With GGA-PBEsol, we obtain for the Mn solute atom at the (100) surface of Cu (space group Fm$\bar{3}$m, No. 225) (unreconstructed vicinal (9 $\bar{1}$ 1) surface, steps along [011], terrace width 11.4 Å, one Mn per 7.6 Å of step length, Mn substituting for a surface-layer Cu atom in the middle of the terrace) a height above the unrelaxed terrace of 0.12 Å and a shortest Mn-Cu distance of 2.56 Å.